Q: What does PBE0-D3(BJ) on r2SCAN+rVV10 geometries give for the reaction P-O + H2O → P-OH + H-O of one molecule with one P-O bond in Si32P4O74 model of phosphosilicate glass with one phosphorus atom per eight silicon atoms (at one 1.58 Å bond picked for a low transition state and for a low product, with the attacked P bonded to 4 O, and the leaving O to 1 P and 1 Si at an angle of 147° to the bond) (remark: not checked against measurements; the glass is a bond-switching model)?
A: The E(pre-reaction complex) − E(empty glass) − E(free molecule) is -0.48 eV.

Q: What does r2SCAN on r2SCAN+rVV10 geometries give for the reaction Na-O + H2O → Na-OH + H-O of one molecule with one Na-O bond in amorphous phase of Na2Si2O5 (at one 2.2 Å bond picked for a low transition state and for a low product, with the attacked Na bonded to 3 O, and the leaving O to 1 Si and 2 Na at angles of 87° and 145° to the bond) (remark: not checked against measurements; a learned potential made the glass; other bonds change too; the search is unsure in glasses with a metal)?
A: The E(pre-reaction complex) − E(empty glass) − E(free molecule) is -1.09 eV.

Q: What does rev-vdW-DF2 on r2SCAN+rVV10 geometries give for the reaction Hf-O + H2 → Hf-H + H-O of one molecule with one Hf-O bond in amorphous phase of HfSiO4 (attack at Hf 7-fold coordinated by O, leaving O 2-fold coordinated by Hf with a 122° bond angle, one 1.94 Å bond chosen for low TS and product energies) (remark: not checked against measurements; a learned potential made the glass; other bonds change too; the search is unsure in glasses with a metal)?
A: The E(pre-reaction complex) − E(empty glass) − E(free molecule) is 0.41 eV.

Q: What does r2SCAN+rVV10 give for the reaction Si-O + H2 → Si-H + H-O of one molecule with one Si-O bond in porous organosilicate glass (SiCOH) with two methyl groups to three Si (modelled as Si27C18O45H54) (at one 1.62 Å bond picked as typical, with the attacked Si bonded to 3 O and 1 C, and the leaving O to 2 Si at an angle of 139° to the bond) (remark: not checked against measurements; the glass is a bond-switching model)?
A: The E(pre-reaction complex) − E(empty glass) − E(free molecule) is -0.07 eV.

Task: estimate the r2SCAN on r2SCAN+rVV10 geometries result for the reaction Ti-O + NH3 → Ti-NH2 + H-O of one molecule with one Ti-O bond in amorphous phase of TiO2 (one scissile bond of 1.78 Å selected for a low-lying transition state, with 5 O around the target Ti and 2 Ti around the leaving O, whose other bond is at 131° to it) (remark: not checked against measurements; a learned potential made the glass; the search is unsure in glasses with a metal).
Answer: E(pre-reaction complex) − E(empty glass) − E(free molecule) -0.25 eV

Q: What does PBE0-D3(BJ) on r2SCAN+rVV10 geometries give for the reaction Si-H + HBr → Si-Br + H2 of one molecule with one Si-H bond in hydrogenated amorphous silicon nitride (SiN:H) with 20% H (modelled as Si44N62H26) (at one 1.48 Å bond picked for a low transition state, with the attacked Si bonded to H at 1.48, N at 1.72, N at 1.73 and N at 1.75 Å, and the leaving H to 1 Si) (remark: not checked against measurements; the glass is a bond-switching model)?
A: The E(pre-reaction complex) − E(empty glass) − E(free molecule) is -0.79 eV.

Q: What does rev-vdW-DF2 on r2SCAN+rVV10 geometries give for the reaction P-O + H2 → P-H + H-O of one molecule with one P-O bond in BPSG (Si28B6P4O75 model, Si:B:P = 14:3:2) (breaking one 1.57 Å bond picked to give a low-energy product, where the target P has 4 bonds to O and the outgoing O has 1 to P and 1 to Si, meeting at 163°) (remark: not checked against measurements; the glass is a bond-switching model)?
A: The E(pre-reaction complex) − E(empty glass) − E(free molecule) is -0.09 eV.

Task: estimate the r2SCAN+rVV10 result for the reaction Si-Si + NH3 → Si-NH2 + H-Si of one molecule with one Si-Si bond in hydrogenated amorphous silicon-carbon alloy (a-SiC:H) with 42 at.% H (model composition Si40C44H60) (for cleavage of one typical 2.31 Å bond between the Si under attack (bound to 1 H, 2 C, 1 Si) and the departing Si (bound to 2 C, 2 Si, at 103°, 113° and 114° to that bond)) (remark: not checked against measurements; the glass is a bond-switching model).
Answer: E(pre-reaction complex) − E(empty glass) − E(free molecule) -0.08 eV

Task: estimate the rev-vdW-DF2 on r2SCAN+rVV10 geometries result for the reaction Si-O + H2 → Si-H + H-O of one molecule with one Si-O bond in organosilicate glass (SiCOH) with one methyl group to three Si (modelled as Si30C10O55H30) (at one 1.61 Å bond picked as typical, with the attacked Si bonded to 4 O, and the leaving O to 2 Si at an angle of 132° to the bond) (remark: not checked against measurements; the glass is a bond-switching model).
Answer: E(pre-reaction complex) − E(empty glass) − E(free molecule) -0.10 eV

Task: estimate the r2SCAN+rVV10 result for the reaction Si-O + HBr → Si-Br + H-O of one molecule with one Si-O bond in Si32C16O48H32 supercell representing OSG (SiCOH) with one CH2 bridge per three oxygen bridges (single typical site: bond length 1.6 Å, Si under attack with 4 O neighbors, departing O with 2 Si neighbors and a bond angle of 158°) (remark: not checked against measurements; the glass is a bond-switching model).
Answer: E(pre-reaction complex) − E(empty glass) − E(free molecule) -0.39 eV

Task: estimate the rev-vdW-DF2 on r2SCAN+rVV10 geometries result for the reaction Si-H + H2O → Si-OH + H2 of one molecule with one Si-H bond in a-Si:H supercell of composition H12Si108 (hydrogen atomic fraction 10%) (at one 1.5 Å bond picked for a low transition state, with the attacked Si bonded to H at 1.50, Si at 2.32, Si at 2.37 and Si at 2.38 Å, and the leaving H to 1 Si) (remark: not checked against measurements; a learned potential made the glass; other bonds change too; some cells of the glass have a lower form).
Answer: E(pre-reaction complex) − E(empty glass) − E(free molecule) -0.59 eV

Task: estimate the r2SCAN on r2SCAN+rVV10 geometries result for the reaction Si-N + NH3 → Si-NH2 + H-N of one molecule with one Si-N bond in amorphous Si2N2O (at one 1.87 Å bond picked for a low product, with the attacked Si bonded to 1 O and 3 N, and the leaving N to 3 Si at angles of 89° and 153° to the bond) (remark: not checked against measurements; a learned potential made the glass).
Answer: E(pre-reaction complex) − E(empty glass) − E(free molecule) -0.19 eV